Simulation summary

- In<sub>3</sub>AlAs<sub>4</sub> (indium aluminum arsenide) in #215, phosphorus on the indium site, atomically ordered alloy: HSE06 hybrid DFT spectral width of the emission at room temperature (h⁺ capture, initial q = +1) 0.27 eV
- Hf-Ni compound Hf<sub>2</sub>Ni in #140: r2SCAN meta-GGA a 6.375 Å, lattice parameter c 5.233 Å [experiment: a = 6.405, c = 5.252 Å]
- hydroxylated m-ZrO<sub>2</sub>(-111) slab carrying 4.5 bridging OH per nm², reaction [C5H13O2Si]* + Ru(tmm)(CO)3 → [C5H13O2Si]Ru(tmm)(CO)2* + CO (Ru(tmm)(CO)3 = tricarbonyl(trimethylenemethane)ruthenium) at a full inhibitor layer of trimethoxy(propyl)silane (bound by Si(nPr)(OMe)3 + H* → SiC5H13O2* + CH4O; 2.3 per nm²), less one molecule per cell,, 1.33 nm² surface unit cell, gas-phase pressure of 10 Pa: transition-state theory on rev-vdW-DF2//r2SCAN+rVV10 (remark: not checked against measurements; from a constrained structure, not a true saddle; the final products' energy is unknown; with estimated vibrations) log10 of the site-normalised net rate (s⁻¹) at 150 °C, parallel reactions not considered -33.6, log10 of the site-normalised net rate (s⁻¹) at 250 °C, parallel reactions not considered -27.2, log10 of the site-normalised net rate (s⁻¹) at 350 °C, parallel reactions not considered -22.8
- monoclinic HfO2(010) between TiN(001) electrodes with 7.5 more O per nm², O atom (bonded to 4 Ti at 2.00 to 2.31 Å; 0.3 Å from the defect's centre; 0.3 Å into the electrode from the electrode's outer plane) at an N vacancy (in the electrode's outer plane) in a stack: PBEsol ΔSCF on r2SCAN geometries (remark: atoms' shifts narrowly missed their lab check; one small model of the interface; includes a wider rearrangement of the stack; atoms move off their sites) Fermi-level-referenced O 1s binding energy (calibrated with one measured line) 530.30 eV
- aqueous cleavage of the Si-N bond of Si(OH)2-NH in the ring Si(OH)2NH(SiH2NH)2 (a cluster model of silicon nitride) by HF with H3O⁺, 3 extra explicit H2O, [preassociated etchant] = 1 M, associative mechanism: r2SCAN-D4/SMD//B3LYP-D4 (remark: this method missed its lab check) free energy of the pre-reaction complex with respect to the isolated reactants at 25 °C 2.6 kJ/mol, first transition-state free energy referenced to the reactants at infinite separation (silicon–fluorine bond formation, 25 °C) 22.7 kJ/mol, free energy of intermediate 1 (adduct) at 25 °C with respect to the separated reactants -18.9 kJ/mol, ΔG‡(TS2, H transfer) measured from the separated reactants at 25 °C -19.9 kJ/mol, second-intermediate free energy referenced to the free reactants (adduct, 25 °C) -27.3 kJ/mol, Gibbs energy ΔG of the post-reactive complex relative to the reactants at infinite separation (25 °C) -82.7 kJ/mol
- InGaZnO<sub>4</sub> (amorphous, low density, 4.75 g/cm³), O atom (neighbours Zn at 2.03 Å (which has 5 O), In at 2.04 Å (4 O), In at 2.13 Å (5 O); 2.52 Å from the defect) at an O vacancy (charge +2; the missing O was bonded to 3 In; nearest metals In at 2.2 Å, In at 2.3 Å, In at 2.6 Å, Ga at 3.3 Å and Zn at 3.7 Å): LAK on r2SCAN geometries (remark: such values missed their lab check; a learned potential made the glass; includes a lasting rearrangement of the glass) oxygen-17 quadrupolar coupling C_Q 6.04 MHz, asymmetry parameter η of the electric field gradient tensor 0.43
- Ce-doped anatase TiO<sub>2</sub> (1 Ce replacing Ti per 16 f.u.), stress-free, space group C2, the ideal anatase cell's axes a ≤ b: PBEsol on r2SCAN+rVV10 geometries (remark: not checked against measurements) mean Born effective charge Z*<sub>aa</sub> of Ti 6.47 e, ⟨Z*<sub>bb</sub>⟩ of Ti 6.47 e, average Born effective charge of Ti along the c axis 5.64 e, mean Born effective charge Z*<sub>aa</sub> of Ce 5.94 e, ⟨Z*<sub>bb</sub>⟩ of Ce 5.94 e, average Born effective charge of Ce along the c axis 6.05 e
- Ti(CH<sub>2</sub>)Cl<sub>3</sub> dissociation into TiCl<sub>3</sub> and CH<sub>2</sub> on the Al-terminated (110) surface of γ-TiAl: harmonic transition-state theory on r2SCAN+rVV10//rev-vdW-DF2 (remark: the same calculation in rev-vdW-DF2 missed its lab check on barriers; the saddle has no imaginary mode on a rigid slab; the slab's lower magnetic state isn't used) log10(k<sub>f</sub>/s⁻¹) at 200 °C 9.6, log10(k<sub>f</sub>/s⁻¹) at 300 °C 10.2, log10(k<sub>f</sub>/s⁻¹) at 400 °C 10.6
- silicon (100)-(2×1) surface, dimer dangling bonds each saturated by one H, reaction Si-H* + Hf(NEtMe)4 → Si-NEtMe* + HfH(NEtMe)3 (ligand's swap with surface hydrogen), 1.18 nm² simulation cell: r2SCAN+rVV10 (remark: not checked against measurements; crowded by its periodic images) activation energy with respect to the adsorbed reactant 0.96 eV, ΔE‡ measured from the infinitely separated reactants 0.13 eV, reverse barrier from the adsorbed products 0.54 eV
- an isolated pair of neutral O and Hf atoms, lowest electronic state found, spin-unrestricted: scalar-relativistic PBE0 (remark: unlike r2SCAN's) difference between the numbers of majority- and minority-spin electrons at 0.4 Å 0.00, difference between the numbers of majority- and minority-spin electrons at 0.6 Å 2, difference between the numbers of majority- and minority-spin electrons at 0.7 Å 2, difference between the numbers of majority- and minority-spin electrons at 0.8 Å 2
- hydrogen interstitial (H_i) in a-In-Ga-Zn-O with In:Ga:Zn = 1:2:1, model 6 (171 atoms/cell): HSE06 (relaxed in HSE06) (remark: a learned potential made the glass; the activation energy is too high, to judge by measurements) long-range migration enthalpy E<sub>m</sub> from the ground-state site, q = +1 1.31 eV
- monoclinic HfO2 in P21/c, vacancy of O next to a vacancy of O, charge -3, spin 1/2, on the O site with 4 Hf at a mean 2.20 Å and the O site with 4 Hf at a mean 2.20 Å, about Ci symmetry, nucleus: O with 3 Hf at 2.03 to 2.15 Å, 3.58 Å from the atom with the most spin, mean of 2 alike: HSE06 hybrid DFT isotropic ¹⁷O HFCC -3.48 MHz, ¹⁷O anisotropic HFCC A<sub>aniso</sub> (A∥ = A<sub>iso</sub> + 2A_aniso) -0.72 MHz, nuclear quadrupole coupling constant of ¹⁷O -0.82 MHz, η<sub>Q</sub> 0.69, Voronoi spin population of the atom 0.014 electrons, PAW-sphere p spin population of the atom 0.002 electrons
- gas-phase reaction AlMe3(CO) → AlMe3 + CO: a collision-limit estimate on ωB97M(2)//PBE0-D3(BJ) (remark: not checked against measurements; at the collision or kT/h limit) log₁₀ of the upper-bound high-pressure-limit rate coefficient in s⁻¹ at 200 °C 13.0
- pre-reactive complex for gas-phase ligand exchange between Ga(CH<sub>3</sub>)<sub>3</sub> and AlI<sub>3</sub> to form Ga(CH<sub>3</sub>)<sub>2</sub>I and Al(CH<sub>3</sub>)I<sub>2</sub>, 2S+1 = 1: PW6B95-D3(BJ)//ωB97X-D3(BJ) (remark: not checked against measurements) 298 K enthalpy referenced to the isolated reactants -41.2 kJ/mol
- CH<sub>3</sub>NC* + O* -> CH<sub>2</sub>NC* + OH* on Co (0001): r2SCAN+rVV10//rev-vdW-DF2 (remark: not checked against measurements) reaction energy relative to isolated adsorbed species, without coadsorbate interactions 0.51 eV
- gas-phase dissociative electron attachment e⁻ + Me2CO → CH3CO⁻ + CH3, parent molecule: acetone: ωB97M-V//ωB97X-D3(BJ) (remark: not checked against measurements) thermodynamic threshold energy at 0 K 3.20 eV
- gas-phase reaction Nb(NEt2)5 → NbH(NEt2)4 + EtN=CHMe: PBE0-D3(BJ) magnitude of the imaginary vibrational frequency at the first-order saddle point 394 cm^-1, transition-state C-H bond length (bond being broken) 1.775 Å, transition-state Nb-N bond length (bond being broken) 2.422 Å, TS Nb-H bond distance (bond being made) 1.865 Å
- F_i in a-In-Ga-O (In:Ga = 3:1), site-averaged, E<sub>F</sub> at the CBM, relative to ½F<sub>2</sub>: r2SCAN meta-GGA (remark: a learned potential made the glass; not checked against measurements) formation energy at charge -1 -2.71 eV
- gaseous FeBr2(CO)4, name: dibromotetracarbonyliron: binary-encounter-Bethe (BEB) theory on Hartree-Fock orbitals with an ωB97M-V threshold (remark: not checked against measurements; Hartree-Fock's electronic state may differ from DFT's) maximum total electron ionization cross section σ<sub>max</sub> 21.4 Å², electron energy at the ionization cross section maximum 78 eV
- the gas-phase reaction GaCpMe2 → GaMe2 + Cp: a collision-limit estimate on PBE0-D3(BJ) (remark: not checked against measurements) log₁₀ of the upper-bound high-pressure-limit rate coefficient in s⁻¹ at 200 °C -11.7, log₁₀ of the upper-bound high-pressure-limit rate coefficient in s⁻¹ at 300 °C -6.2, log₁₀ of the upper-bound high-pressure-limit rate coefficient in s⁻¹ at 400 °C -2.4
- amorphous Al2O3 on amorphous InGaZnO4, O atom (bonded to 1 Ga at 1.87 Å, 2 Zn at 2.04 to 2.17 Å and 1 In at 2.17 Å; 3.5 Å from the defect's centre; 4.1 Å into the amorphous InGaZnO4 from the interface) at interstitial H (charge +1; 4.7 Å into the amorphous InGaZnO4 from the interface) in a stack: PBEsol ΔSCF on HSE06 geometries (remark: atoms' shifts narrowly missed their lab check; one small model of the interface; includes a wider rearrangement of the stack; not converged with the cell's size) core-level shift (CLS) of O 1s from its mean binding energy inside the pristine (defect-free) amorphous InGaZnO<sub>4</sub> 0.97 eV, ΔE<sub>init</sub>(O 1s) relative to the mean binding energy inside defect-free a-InGaZnO<sub>4</sub> 0.94 eV
- TiN in Fm-3m, Mn on N's site, rich limits set by the pure elements or spontaneous vacancies, ignoring other compounds: RPBE on r2SCAN geometries (remark: not checked against measurements) defect formation energy of dissolved Mn, Ti-rich chemical potentials, bulk Mn reference 4.73 eV, defect formation energy of dissolved Mn, N-rich chemical potentials, bulk Mn reference 6.50 eV
- antipolar orthorhombic (Pbca) ZrO2 with Si on 12.5% of the cation sites, with the dopants clustered on neighbouring sites, Zr<sub>28</sub>Si<sub>4</sub>O<sub>64</sub> periodic cell, no epitaxial constraint, relaxed lattice: r2SCAN+rVV10 V per cation 32.88 Å3
- removal of one hydrogen atom from an isolated LaHCl<sub>2</sub> molecule to leave LaCl<sub>2</sub>: PBE0-D3(BJ)//ωB97X-D3(BJ) (remark: not checked against measurements) BDE(0 K) 2.77 eV
- cyclo[C(CHCH<sub>3</sub>)CCHCHCH]* + O* → cyclo[C(CHCH<sub>2</sub>)CCHCHCH]* + OH* on Ru(10-15): harmonic transition-state theory on optB88-vdW//rev-vdW-DF2 (remark: the same calculation in rev-vdW-DF2 missed its lab check on barriers) 200 °C forward rate constant per site at unit coverages, log10(k/s⁻¹) 2.7, 300 °C forward rate constant per site at unit coverages, log10(k/s⁻¹) 4.4, 400 °C forward rate constant per site at unit coverages, log10(k/s⁻¹) 5.6, log10(k<sub>rev</sub>/s⁻¹) at 300 °C, per site at unit coverages 2.8
- (2,4-dimethylpentadienyl)(ethylcyclopentadienyl)ruthenium adsorbed on bare RuO2(110), adsorbed as the whole molecule, 0.85 per square nanometre: r2SCAN+rVV10 (remark: this method missed its lab check; the slab's magnetism is unchecked; the slab's magnetism is probably much exaggerated) adsorption energy (negative if bound) -1.95 eV
- gaseous BMe(OH2)⁺, doublet, cation of: aqua(methyl)boron: ωB97X-D3(BJ) zero point energy (ZPE) 1.747 eV, lowest harmonic frequency 33 cm^-1, maximum harmonic vibrational wavenumber 3733 cm^-1
- amorphous In-Ga-Zn-O (In:Ga:Zn = 2:2:1), Zn atom (bonded to 4 O at 1.91 to 1.96 Å), pristine, quenched model 6: HSE06 on r2SCAN geometries (remark: such values missed their lab check; a learned potential made the glass; the sign means little, as η is near 1) ⁶⁷Zn quadrupole coupling constant (C_Q) 6.2 MHz
- rock-salt MgO supercell with 1 of its 16 Mg atoms replaced by Be, (111) epilayer with 0% biaxial strain, sp. gr. R3m, pseudocubic a ≤ b ≤ c: DFT (PBEsol) (remark: not checked against measurements; includes local shifts around the defects) average Mg polar off-centering along a 0.017 Å, average b-axis polar displacement of magnesium atoms 0.017 Å, average polar displacement of Mg along c 0.017 Å, ionic polarisation using formal charges 11.0 μC/cm2
- the gas-phase dissociative ionization e⁻ + PH(NH2) → P(NH2) + H⁺ + 2 e⁻: ωB97M-V//ωB97X-D3(BJ) (remark: not checked against measurements; a structure keeps a stray imaginary mode; a ground state's spin is unsure) thermodynamic threshold energy at 0 K 16.73 eV
- B2 RhGa in #221, structure optimized with r2SCAN: HSE06 + Boltzmann transport with a constant mean free path (remark: not checked against measurements) relative resistivity change in a transverse magnetic field (orbital effect, averaged over three axes, B times mean free path of 100 T nm) 0.47 %, relative resistivity change in a transverse magnetic field (orbital effect, averaged over three axes, B times mean free path of 1000 T nm) 22 %, orbital contribution to the longitudinal magnetoresistance at Bλ = 100 T nm, averaged over x, y and z 0.046 %, orbital contribution to the longitudinal magnetoresistance at Bλ = 1000 T nm, averaged over x, y and z 1.0 %
- the gas-phase dissociative ionization e⁻ + AlH2Ph → AlHPh⁺ + H + 2 e⁻: B2GP-PLYP-D3(BJ)//ωB97X-D3(BJ) (remark: not checked against measurements) thermodynamic threshold energy at 0 K 9.95 eV